Q: What does r²SCAN with HSE06 band edges give for a WRh3 contact on InAlP2(001) (remark: this method failed its lab check)?
A: The n-type Schottky barrier height is 1.31 eV and the p-type Schottky barrier height is 0.92 eV.

Q: What does HSE06 with spin–orbit coupling give for a GaAs0.9375P0.0625/Al0.9375Ga0.0625As heterostructure (substrate: GaAs(001))?
A: The conduction band lineup (second layer measured from the first layer) is 0.087 eV, the valence band lineup (first layer measured from the second layer) is 0.527 eV, the computed energy gap of the first layer is 1.354 eV and the computed energy gap of the second layer is 1.968 eV.

Q: What does r²SCAN+rVV10 with HSE06 band edges give for AlSb(110) [F-43m]/HfO2(110) [Fm-3m]?
A: The valence band lineup (film measured from the substrate) is 4.13 eV and the conduction band lineup (film measured from the substrate) is 0.25 eV.

Task: estimate the r²SCAN with HSE06 band edges result for a ZrRu2 contact on AlN(000-1) (remark: this method failed its lab check).
Answer: n-type Schottky barrier height 1.21 eV and p-type Schottky barrier height 4.39 eV

Task: estimate the r²SCAN+rVV10 with HSE06 band edges result for YNiSb(110) [F-43m]/LuNbO4(110) [C2/c].
Answer: valence band lineup (film measured from the substrate) 3.99 eV and conduction band lineup (film measured from the substrate) -0.81 eV

Q: What does r2SCAN meta-GGA give for a V2B3 contact on N-terminated diamond(110)?
A: The interfacial energy is 6.13 J/m2.

Q: What does r²SCAN with HSE06 band edges give for a NbPd3 contact on Si(111) (remark: this method failed its lab check)?
A: The n-type Schottky barrier height is 0.58 eV and the p-type Schottky barrier height is 0.54 eV.

Q: What does r²SCAN+rVV10 give for a V3S(110) [I-42m]/AgInTe2(001) [I-42d] junction (remark: this method failed a lab check: work of separation)?
A: The work per unit area to separate the interface into two free surfaces is 1.62 J/m2.

Q: What does r2SCAN meta-GGA give for Ti in place of Ni at the interface of NiSi(010) on Si(001) (1.69×10¹⁴ per cm²) (remark: another sort of site lies lower; an idealized interface; this method failed its lab check)?
A: The barrier height for electrons (ΦB,n) is 0.53 eV and the barrier height for hole injection from the contact is 0.25 eV.

Task: estimate the dielectric-dependent PBE0 result for a-Er0.6Ga0.4O1.5 deposited on GaN (remark: a learned potential made the glass; 4f levels left out).
Answer: computed insulator bandgap Eg 5.429 eV

Q: What does r²SCAN+rVV10 give for an YB2(11-20) [P6/mmm]/BaTiO3(11-20) [R3m] junction?
A: The minimum distance across the interface d_min is 1.48 Å and the dipole-induced potential shift at the interface is -0.62 eV.

Q: What does r²SCAN+rVV10 with HSE06 band edges give for CuAlTe2(001) [I-42d]/Ca4P2O(101) [I4/mmm]?
A: The valence band lineup (film measured from the substrate) is -0.59 eV and the conduction band lineup (film measured from the substrate) is -0.52 eV.